Formula & Space group & Method & Result \\
\hline
Sr3In4Ga2 & C2/m & DFT-r2SCAN & orbital-resolved DOS at E$_{F}$ for Sr 4d (eV⁻¹ per Sr atom) 0.33; orbital-resolved DOS at E$_{F}$ for In 5s (eV⁻¹ per In atom) 0.019; orbital-resolved DOS at E$_{F}$ for In 5p (eV⁻¹ per In atom) 0.32; orbital-resolved DOS at E$_{F}$ for Ga 4s (eV⁻¹ per Ga atom) 0.032; orbital-resolved DOS at E$_{F}$ for Ga 4p (eV⁻¹ per Ga atom) 0.22 \\
InAu$_{8}$Ag$_{2}$ & C2/m, no. 12 & DFT-r2SCAN & orbital-resolved DOS at E$_{F}$ for Ag 4d (eV⁻¹ per Ag atom) 0.044; orbital-resolved DOS at E$_{F}$ for Au 5d (eV⁻¹ per Au atom) 0.082; orbital-resolved DOS at E$_{F}$ for In 5s (eV⁻¹ per In atom) 0.13; orbital-resolved DOS at E$_{F}$ for In 5p (eV⁻¹ per In atom) 0.48 \\
Bi$_{3}$Mg$_{4}$ & I-43d, no. 220 & r2SCAN+rVV10 & orbital-resolved DOS at E$_{F}$ for Bi 6s (eV⁻¹ per Bi atom) 0.007; orbital-resolved DOS at E$_{F}$ for Bi 6p (eV⁻¹ per Bi atom) 1.28 \\
YLa$_{4}$P$_{5}$ & I4/m, no. 87 & r2SCAN+rVV10 & orbital-resolved DOS at E$_{F}$ for La 5d (eV⁻¹ per La atom) 0.015; orbital-resolved DOS at E$_{F}$ for La 4f (eV⁻¹ per La atom) 0.007; orbital-resolved DOS at E$_{F}$ for Y 4d (eV⁻¹ per Y atom) 0.011; orbital-resolved DOS at E$_{F}$ for P 3p (eV⁻¹ per P atom) 0.032 \\
Al$_{2}$AgCu$_{5}$ & Pbam, no. 55 & DFT-r2SCAN & orbital-resolved DOS at E$_{F}$ for Cu 3d (eV⁻¹ per Cu atom) 0.092; orbital-resolved DOS at E$_{F}$ for Ag 4d (eV⁻¹ per Ag atom) 0.060; orbital-resolved DOS at E$_{F}$ for Al 3p (eV⁻¹ per Al atom) 0.51 \\
Zn$_{15}$Nd$_{2}$Ge$_{2}$ & R-3m, no. 166 & DFT-r2SCAN & orbital-resolved DOS at E$_{F}$ for Nd 5d (eV⁻¹ per Nd atom) 0.65; orbital-resolved DOS at E$_{F}$ for Zn 3d (eV⁻¹ per Zn atom) 0.006; orbital-resolved DOS at E$_{F}$ for Ge 4s (eV⁻¹ per Ge atom) 0.066; orbital-resolved DOS at E$_{F}$ for Ge 4p (eV⁻¹ per Ge atom) 0.18 \\
ScAgKTe$_{3}$ & P2$_{1}$/m, no. 11 & r2SCAN+rVV10 & orbital-resolved DOS at E$_{F}$ for Ag 4d (eV⁻¹ per Ag atom) 0.12; orbital-resolved DOS at E$_{F}$ for Sc 3d (eV⁻¹ per Sc atom) 0.12; orbital-resolved DOS at E$_{F}$ for Te 5s (eV⁻¹ per Te atom) 0.005; orbital-resolved DOS at E$_{F}$ for Te 5p (eV⁻¹ per Te atom) 0.48 \\
Y$_{4}$La$_{5}$Ca & P4/mmm, no. 123 & DFT-r2SCAN & orbital-resolved DOS at E$_{F}$ for Ca 3d (eV⁻¹ per Ca atom) 0.50; orbital-resolved DOS at E$_{F}$ for La 5d (eV⁻¹ per La atom) 0.91; orbital-resolved DOS at E$_{F}$ for La 4f (eV⁻¹ per La atom) 0.090; orbital-resolved DOS at E$_{F}$ for Y 4d (eV⁻¹ per Y atom) 0.73 \\
GaNi & P6/mmm, no. 191 & DFT-r2SCAN & orbital-resolved DOS at E$_{F}$ for Ni 3d (eV⁻¹ per Ni atom) 0.43; orbital-resolved DOS at E$_{F}$ for Ga 4s (eV⁻¹ per Ga atom) 0.025; orbital-resolved DOS at E$_{F}$ for Ga 4p (eV⁻¹ per Ga atom) 0.25 \\
Y4AlN3 & P63/mmc & DFT-r2SCAN & orbital-resolved DOS at E$_{F}$ for Y 4d (eV⁻¹ per Y atom) 0.35; orbital-resolved DOS at E$_{F}$ for Al 3p (eV⁻¹ per Al atom) 0.38; orbital-resolved DOS at E$_{F}$ for N 2p (eV⁻¹ per N atom) 0.025 \\
Mo2P3 & C2/m & DFT-r2SCAN & orbital-resolved DOS at E$_{F}$ for Mo 4d (eV⁻¹ per Mo atom) 0.52; orbital-resolved DOS at E$_{F}$ for P 3p (eV⁻¹ per P atom) 0.13 \\
Zn$_{9}$Pd$_{2}$Sc$_{3}$ & Immm, no. 71 & DFT-r2SCAN & orbital-resolved DOS at E$_{F}$ for Sc 3d (eV⁻¹ per Sc atom) 1.31; orbital-resolved DOS at E$_{F}$ for Pd 4d (eV⁻¹ per Pd atom) 0.17; orbital-resolved DOS at E$_{F}$ for Zn 3d (eV⁻¹ per Zn atom) 0.011 \\
La2Ni4CuP3 & P-4m2 & DFT-r2SCAN & orbital-resolved DOS at E$_{F}$ for La 5d (eV⁻¹ per La atom) 0.45; orbital-resolved DOS at E$_{F}$ for La 4f (eV⁻¹ per La atom) 0.076; orbital-resolved DOS at E$_{F}$ for Ni 3d (eV⁻¹ per Ni atom) 0.58; orbital-resolved DOS at E$_{F}$ for Cu 3d (eV⁻¹ per Cu atom) 0.10; orbital-resolved DOS at E$_{F}$ for P 3p (eV⁻¹ per P atom) 0.30 \\
RuFeYP$_{2}$ & I-4m2, no. 119 & DFT-r2SCAN & orbital-resolved DOS at E$_{F}$ for Y 4d (eV⁻¹ per Y atom) 0.42; orbital-resolved DOS at E$_{F}$ for Fe 3d (eV⁻¹ per Fe atom) 0.81; orbital-resolved DOS at E$_{F}$ for Ru 4d (eV⁻¹ per Ru atom) 0.39; orbital-resolved DOS at E$_{F}$ for P 3p (eV⁻¹ per P atom) 0.12 \\
Al$_{2}$CrMoB$_{2}$ & Amm2, no. 38 & DFT-r2SCAN & orbital-resolved DOS at E$_{F}$ for Mo 4d (eV⁻¹ per Mo atom) 0.47; orbital-resolved DOS at E$_{F}$ for Cr 3d (eV⁻¹ per Cr atom) 0.75; orbital-resolved DOS at E$_{F}$ for Al 3p (eV⁻¹ per Al atom) 0.050; orbital-resolved DOS at E$_{F}$ for B 2p (eV⁻¹ per B atom) 0.036 \\
GaRhFeTa & F-43m, no. 216 & DFT-r2SCAN & orbital-resolved DOS at E$_{F}$ for Ta 5d (eV⁻¹ per Ta atom) 0.28; orbital-resolved DOS at E$_{F}$ for Fe 3d (eV⁻¹ per Fe atom) 0.43; orbital-resolved DOS at E$_{F}$ for Rh 4d (eV⁻¹ per Rh atom) 0.27; orbital-resolved DOS at E$_{F}$ for Ga 4s (eV⁻¹ per Ga atom) 0.012; orbital-resolved DOS at E$_{F}$ for Ga 4p (eV⁻¹ per Ga atom) 0.14 \\
Au$_{3}$Ra$_{4}$ & C2/m, no. 12 & DFT-r2SCAN & orbital-resolved DOS at E$_{F}$ for Ra 6d (eV⁻¹ per Ra atom) 0.60; orbital-resolved DOS at E$_{F}$ for Au 5d (eV⁻¹ per Au atom) 0.018 \\
MnCu6Au5 & Immm & DFT-r2SCAN & orbital-resolved DOS at E$_{F}$ for Mn 3d (eV⁻¹ per Mn atom) 0.45; orbital-resolved DOS at E$_{F}$ for Cu 3d (eV⁻¹ per Cu atom) 0.11; orbital-resolved DOS at E$_{F}$ for Au 5d (eV⁻¹ per Au atom) 0.088 \\
FeMoV$_{2}$ & P4/mmm, no. 123 & DFT-r2SCAN & orbital-resolved DOS at E$_{F}$ for V 3d (eV⁻¹ per V atom) 0.70; orbital-resolved DOS at E$_{F}$ for Mo 4d (eV⁻¹ per Mo atom) 0.23; orbital-resolved DOS at E$_{F}$ for Fe 3d (eV⁻¹ per Fe atom) 0.46 \\
Ag4ZnSn & P4/mmm & DFT-r2SCAN & orbital-resolved DOS at E$_{F}$ for Ag 4d (eV⁻¹ per Ag atom) 0.036; orbital-resolved DOS at E$_{F}$ for Zn 3d (eV⁻¹ per Zn atom) 0.004; orbital-resolved DOS at E$_{F}$ for Sn 5s (eV⁻¹ per Sn atom) 0.084; orbital-resolved DOS at E$_{F}$ for Sn 5p (eV⁻¹ per Sn atom) 0.40 \\
ScCd2Sn & P4/mmm & DFT-r2SCAN & orbital-resolved DOS at E$_{F}$ for Sc 3d (eV⁻¹ per Sc atom) 0.71; orbital-resolved DOS at E$_{F}$ for Cd 4d (eV⁻¹ per Cd atom) 0.006; orbital-resolved DOS at E$_{F}$ for Sn 5s (eV⁻¹ per Sn atom) 0.016; orbital-resolved DOS at E$_{F}$ for Sn 5p (eV⁻¹ per Sn atom) 0.15 \\
NbTa$_{2}$U$_{3}$C$_{6}$ & C2/m, no. 12 & DFT-r2SCAN & orbital-resolved DOS at E$_{F}$ for U 6d (eV⁻¹ per U atom) 0.22; orbital-resolved DOS at E$_{F}$ for U 5f (eV⁻¹ per U atom) 2.09; orbital-resolved DOS at E$_{F}$ for Ta 5d (eV⁻¹ per Ta atom) 0.26; orbital-resolved DOS at E$_{F}$ for Nb 4d (eV⁻¹ per Nb atom) 0.37; orbital-resolved DOS at E$_{F}$ for C 2p (eV⁻¹ per C atom) 0.061 \\
YAu11In & C2/m & DFT-r2SCAN & orbital-resolved DOS at E$_{F}$ for Y 4d (eV⁻¹ per Y atom) 0.66; orbital-resolved DOS at E$_{F}$ for Au 5d (eV⁻¹ per Au atom) 0.087; orbital-resolved DOS at E$_{F}$ for In 5s (eV⁻¹ per In atom) 0.094; orbital-resolved DOS at E$_{F}$ for In 5p (eV⁻¹ per In atom) 0.45 \\
SrScPd & P4/nmm & DFT-r2SCAN & orbital-resolved DOS at E$_{F}$ for Sr 4d (eV⁻¹ per Sr atom) 0.69; orbital-resolved DOS at E$_{F}$ for Sc 3d (eV⁻¹ per Sc atom) 1.22; orbital-resolved DOS at E$_{F}$ for Pd 4d (eV⁻¹ per Pd atom) 0.14 \\
Ga$_{2}$MgLa & Pnma, no. 62 & DFT-r2SCAN & orbital-resolved DOS at E$_{F}$ for La 5d (eV⁻¹ per La atom) 0.80; orbital-resolved DOS at E$_{F}$ for La 4f (eV⁻¹ per La atom) 0.075; orbital-resolved DOS at E$_{F}$ for Ga 4s (eV⁻¹ per Ga atom) 0.014; orbital-resolved DOS at E$_{F}$ for Ga 4p (eV⁻¹ per Ga atom) 0.36 \\
Al$_{4}$IrY & Pmma, no. 51 & DFT-r2SCAN & orbital-resolved DOS at E$_{F}$ for Y 4d (eV⁻¹ per Y atom) 0.61; orbital-resolved DOS at E$_{F}$ for Ir 5d (eV⁻¹ per Ir atom) 0.19; orbital-resolved DOS at E$_{F}$ for Al 3p (eV⁻¹ per Al atom) 0.11 \\
palladium(II) selenide & P6$_{3}$/mmc, no. 194 & DFT-r2SCAN & orbital-resolved DOS at E$_{F}$ for Pd 4d (eV⁻¹ per Pd atom) 0.37; orbital-resolved DOS at E$_{F}$ for Se 4p (eV⁻¹ per Se atom) 0.48 \\
Bi$_{2}$BaSb & C2/m, no. 12 & r2SCAN+rVV10 & orbital-resolved DOS at E$_{F}$ for Ba 5d (eV⁻¹ per Ba atom) 0.23; orbital-resolved DOS at E$_{F}$ for Bi 6s (eV⁻¹ per Bi atom) 0.026; orbital-resolved DOS at E$_{F}$ for Bi 6p (eV⁻¹ per Bi atom) 0.38; orbital-resolved DOS at E$_{F}$ for Sb 5s (eV⁻¹ per Sb atom) 0.034; orbital-resolved DOS at E$_{F}$ for Sb 5p (eV⁻¹ per Sb atom) 0.36 \\
Zn$_{5}$Y$_{4}$Si$_{6}$ & Cmc2$_{1}$, no. 36 & DFT-r2SCAN & orbital-resolved DOS at E$_{F}$ for Y 4d (eV⁻¹ per Y atom) 0.12; orbital-resolved DOS at E$_{F}$ for Zn 3d (eV⁻¹ per Zn atom) 0.005; orbital-resolved DOS at E$_{F}$ for Si 3p (eV⁻¹ per Si atom) 0.093 \\
Zn$_{2}$Rb$_{2}$SbAs & P-6m2, no. 187 & r2SCAN+rVV10 & orbital-resolved DOS at E$_{F}$ for Zn 3d (eV⁻¹ per Zn atom) 0.001; orbital-resolved DOS at E$_{F}$ for Sb 5s (eV⁻¹ per Sb atom) 0.00; orbital-resolved DOS at E$_{F}$ for Sb 5p (eV⁻¹ per Sb atom) 0.043; orbital-resolved DOS at E$_{F}$ for As 4s (eV⁻¹ per As atom) 0.001; orbital-resolved DOS at E$_{F}$ for As 4p (eV⁻¹ per As atom) 0.00 \\
RhLaAsN & P4/nmm, no. 129 & DFT-r2SCAN & orbital-resolved DOS at E$_{F}$ for La 5d (eV⁻¹ per La atom) 0.37; orbital-resolved DOS at E$_{F}$ for La 4f (eV⁻¹ per La atom) 0.076; orbital-resolved DOS at E$_{F}$ for Rh 4d (eV⁻¹ per Rh atom) 0.72; orbital-resolved DOS at E$_{F}$ for As 4s (eV⁻¹ per As atom) 0.019; orbital-resolved DOS at E$_{F}$ for As 4p (eV⁻¹ per As atom) 0.19; orbital-resolved DOS at E$_{F}$ for N 2p (eV⁻¹ per N atom) 0.061 \\
Np$_{5}$YP$_{6}$ & C2/m, no. 12 & DFT-r2SCAN & orbital-resolved DOS at E$_{F}$ for Y 4d (eV⁻¹ per Y atom) 0.21; orbital-resolved DOS at E$_{F}$ for Np 6d (eV⁻¹ per Np atom) 0.18; orbital-resolved DOS at E$_{F}$ for Np 5f (eV⁻¹ per Np atom) 0.26; orbital-resolved DOS at E$_{F}$ for P 3p (eV⁻¹ per P atom) 0.053 \\